Q: What does DFT (LDA) give for tetragonal Pb₃Si₂C (I4̄m2)?
A: The electronic density of states near the Fermi level (within about 0.2 eV) is 0.228 states/eV per atom.

Q: What does DFT-PBE give for rhombohedral InAu₂BiSb₂ (indium gold bismuth antimonide) (R3m)?
A: The electronic density of states near the Fermi level (within about 0.2 eV) is 0.433 states/eV per atom.

Task: estimate the DFT-PBEsol result for the (11-20) surface of PdTeSe (P3m1) (9.9 Å film).
Answer: electronic density of states near the Fermi level (within about 0.2 eV) 0.292 states/eV per atom

Task: estimate the DFT (LDA) result for a (1 0 0) slab of monoclinic NbAs₂ (niobium arsenide) (C2/m) (t_film = 8.1 Å).
Answer: electronic density of states near the Fermi level (within about 0.2 eV) 0.475 states/eV per atom